In-doped wurtzite AlN with In on 33.3% of cation sites, (0001) film at +3% biaxial strain, one quasi-random Al32In16N48 cell
functional: r2SCAN+rVV10
remark: this method missed its lab check
electromechanical coupling kt²: 11.8 %

cleavage by aqueous HF of the Si–N bond of Si(OH)2-NH in cyclic Si(OH)2NH(SiH2NH), a cluster model for silicon nitride, 3 further explicit waters, etchant at 1 mol/L, direct path with no adduct
functional: PBE0-D3(BJ)/SMD//B3LYP-D4
remark: this method missed its lab check
Gibbs energy of the reactant complex relative to the separated reactants (25 °C): 2.3 kJ/mol
Gibbs energy of the transition state relative to the separated reactants (Si-F forms and Si-N breaks, 25 °C): 27.6 kJ/mol
Gibbs energy of the product complex relative to the separated reactants (25 °C): -105.5 kJ/mol

isolated neutral Mg–Br diatomic system, lowest electronic state found, classical scattering by the repulsive part of the potential, by centre-of-mass energy
functional: scalar-relativistic PBE0
remark: not checked against measurements; the basis may hold a barely bound electron too tightly
momentum-transfer cross section (at 300 eV): 1.88 Å²
momentum-transfer cross section (at 1000 eV): 0.931 Å²
momentum-transfer cross section (at 3000 eV): 0.423 Å²

phosphosilicate glass (PSG) with P:Si = 1:8 (Si32P4O74 model), reaction P=O + NH3 → P(NH2)-OH of one molecule with one P=O bond, at one 1.46 Å bond picked as typical, with the attacked P bonded to O at 1.46, O at 1.55, O at 1.57 and O at 1.57 Å, and the double bond's O to 1 P
functional: r2SCAN on r2SCAN+rVV10 geometries
remark: the same calculation in r2SCAN+rVV10 missed its lab check on reaction energies; the glass is a bond-switching model
reaction energy (from the free gas and the empty glass, negative if favourable): 0.76 eV

the aqueous cleavage of the Si-O bond of SiH(OH)2-OSiH3 (a cluster model of hydrogen silsesquioxane) by F⁻, 3 further explicit waters, etchant at 1 mol/L, associative path
functional: ωB97M-V/C-PCM//B3LYP-D4
remark: this method missed its lab check; the change with temperature is unreliable
log10 of the Eyring rate per bond in s⁻¹ (80 °C, 1 mol/L of etchant): 4.0

amorphous InGaZnO4 generated with a cooling rate of 270 K/ps, O atom (neighbours Ga at 1.85 Å (which has 3 O), Zn at 1.94 Å (4 O), In at 2.19 Å (6 O), Zn at 2.34 Å (4 O); 2.92 Å from the defect) at an O vacancy (charge +1; the missing O was bonded to 2 Ga and 1 Zn; nearest metals Ga at 1.8 Å, Ga at 2.0 Å, Zn at 2.5 Å, Zn at 3.1 Å and In at 3.3 Å)
functional: HSE06 on r2SCAN geometries
remark: a learned potential made the glass; this form is never the stable one in HSE06
net s spin on the atom (in its PAW sphere): 0.003 electrons
net p spin on the atom (in its PAW sphere): 0.035 electrons

wurtzite aluminum nitride (P63mc), Ru substitutional on Al, in its lowest form at each charge
functional: HSE06
remark: not checked against measurements
relaxation volume (charge 0): 4.3 Å³
slope of the formation energy with tensile biaxial strain in the (001) plane (charge 0): -178 meV/%
slope of the formation energy with tensile strain under uniaxial stress along [100] (charge 0, minimum over orientations): -82 meV/%
slope of the formation energy with tensile strain under uniaxial stress along [100] (charge 0, maximum over orientations): -26 meV/%

cubic Al (aluminum) (Fm-3m), pair of substitutional ruthenium (replacing aluminum) and interstitial nitrogen atoms, 108-site supercell
functional: RPBE on rescaled r2SCAN geometries
remark: not checked against measurements; takes r2SCAN's k-mesh correction, which is too large for this functional; may not be converged with the k-mesh; only an order of magnitude, with no vibrational entropy
log10 of the equilibrium pairing constant (the pairs' concentration over the product of the lone atoms', all per host atom, in dilute solution at 100 °C): 2.3
log10 of the equilibrium pairing constant (the pairs' concentration over the product of the lone atoms', all per host atom, in dilute solution at 400 °C): 1.8